Computed values

1. loss of one F atom from adsorbed MoF3 to the Mo(111) surface, leaving MoF2* and F*: optB88-vdW//rev-vdW-DF2 (remark: the same calculation in rev-vdW-DF2 missed its lab check) energy barrier for the surface reaction from the adsorbed initial state 0.17 eV
2. dissociation step *CHNH2 → *NH2 + *CH on F/Ir(111) with 9.7 F atoms per nm² already on the surface, lateral cell area: 1.03 nm²: RPBE//rev-vdW-DF2 energy barrier for the surface reaction from the adsorbed initial state 1.45 eV, ETS − E(separately adsorbed products) 1.06 eV, ΔETS relative to the clean surface (gas-phase reference for both) -0.49 eV